HSE06 predicts that the (10-10) surface of GaMn3Hf2 (P6_3/mmc, no. 194) (8.5 Å slab) has an electron work function of 4.08 eV.
r2SCAN+D3(BJ)-ATM predicts that a neutral P-site vacancy in Ba2Ca2PBiO (I4mm, no. 107) (35-atom simulation cell, with respect to the elemental phases) (remark: doubtful: it includes the strain energy of another functional's geometry) has a formation energy of 4.11 eV.
HSE06 predicts that a neutral S interstitial in HgSnS (P-1) (36-atom cell) has a calculated HOMO-LUMO energy gap ΔE_HL of 0.000 eV.
r2SCAN+SOC gives a neutral Pt vacancy in BaPtZn3 (I4mm) (25-atom cell, from the pure elements) a formation energy of 1.84 eV.
HSE06 gives HgCaI2 (R-3m, no. 166) a cell parameter a of 4.519 Å, a c of 32.81 Å, a crystal density of 4.245 g/cc, an average nearest-neighbour interatomic distance of 3.490 Å and a smallest interatomic separation of 3.147 Å.
HSE06 predicts that Pt on the Al site in Al2ZnO4 spinel (1 out of 8) has a cell parameter a of 8.170 Å, an average nearest-neighbor distance at the 6-coordinate dopant site of 2.097 Å and a volumetric strain based on volume per atom of 3.326 %.
PBEsol predicts that MgAg2GeSe4 (I-4) has a bulk modulus K of 54 GPa.
r2SCAN+D4+SOC predicts that neutral antisite Ga on the As sublattice in Ga4N3As (Pm, no. 6) (32-atom simulation cell, with respect to the elemental phases) (remark: doubtful: it includes the strain energy of another functional's geometry) has a formation energy of 0.84 eV.
PBEsol gives the (11-20) surface of CdNa2STe (P3m1, no. 156) (6.8 Å slab) an ionization potential (IP) of 4.81 eV.
HSE06 gives PdCs2Te2 (Immm, no. 71) a cell parameter a of 4.098 Å, a unit-cell edge length b of 8.419 Å, a c of 11.33 Å, a crystal density of 5.332 g/cc, an average nearest-neighbour interatomic distance of 3.142 Å and a smallest interatomic separation of 2.667 Å.
r2SCAN+SOC predicts that GaCoZr4 (P4/mcc, no. 124) has a DOS within ~0.4 eV of E_F of 1.188 states/eV per atom.
MACE-MPA-0 (machine-learned potential) predicts that In2TaTi3 (P-3m1, no. 164) has a C44 of 55.19 GPa, a Poisson's ratio (Hill) of 0.318, a polycrystalline longitudinal elastic wave velocity v_l of 4.867 km s⁻¹, a transverse sound velocity v_t of the polycrystalline aggregate of 2.513 km s⁻¹ and a Debye temperature (elastic) of 318.3 K.
HSE06 gives Fe substituting for Mn in a sheet of Mn2CoO6 (25% Fe) (remark: not the ground state) a DOS within ~0.4 eV of E_F of 0.000 states/eV per atom, a total spin moment per cell of 13 μB and a maximum site-projected spin moment of 2.887 μB.
r2SCAN+D3(BJ) gives neutral interstitial Sn in TaSn2TiSe8 (C2/m, no. 12) (24 atoms/cell) a maximum host-atom displacement of 0.403 Å.
MS0 predicts that the (010) surface of ordered CdS0.25Se0.75 (C2/m, no. 12) (9.8 Å slab) (remark: doubtful: it includes the strain energy of another functional's geometry) has a surface formation energy of 0.57 J/m2.
r2SCAN gives the (100) surface of ZnAgPS4 (I-4, no. 82) (8.5 Å slab) an ionization potential (IP) of 6.27 eV.
r2SCAN+rVV10 predicts that Sn on the Fe site in FeNaO2 (Pc, no. 7) (1 out of 8) has a calculated widest gap in the density of states around E_F of 1.656 eV and a calculated HOMO-LUMO energy gap ΔE_HL of 0.360 eV.
BEEF-vdW gives the (010) surface of Zn6MnMg (Amm2, no. 38) (4.1 Å slab) a magnetic moment per atom of 0.40 μB per atom.
rVV10 gives Cr substituting for Nb (site 2 of 2) in Nb2Mo2S3Se5 (P3m1) (1 in 6) (remark: doubtful) a total spin moment per cell of 1.886 μB.
SG4 predicts that Au3Pd22Cu2Y9 (P1, no. 1) (near pair) (remark: doubtful: it includes the strain energy of another functional's geometry) has a binding energy E_b of the defect pair (negative for attraction) of 0.114 eV.
r2SCAN+D3(BJ) predicts that an ultrathin sheet of MgI2 (P3m1, no. 156) (layer count 1) has a harmonic average of the effective mass of holes over crystal directions of 0.620 m_0.
vdW-DF2 predicts that the (11-20) surface of Ga5Sr (P6/mmm, no. 191) (4.6 Å slab) (remark: doubtful) has a DOS within ~0.2 eV of E_F of 0.451 states/eV per atom.
r2SCAN predicts that the (010) surface of Ga5ZnAg6 (C2/m, no. 12) (13.1 Å slab) has a DOS within ~0.2 eV of E_F of 0.318 states/eV per atom.
r2SCAN gives YTa7Se4 (Amm2) (middle pair) (remark: doubtful: it includes the strain energy of another functional's geometry) a binding energy E_b of the defect pair (negative for attraction) of 0.127 eV.